Calculated properties

Task: estimate the DFT-r2SCAN result for the Mg_Si–Mg_Si pair in beta-trisilicon tetranitride (charge -2, C1 symmetry) (remark: the defect has a further local mode, which wasn't calculated; further local modes may be missing).
Answer: interatomic distance d_Mg–N from the defect Mg, averaged over 3 adjacent N atoms 1.925 Å and total magnetic moment (spin contribution) 0 Bohr magnetons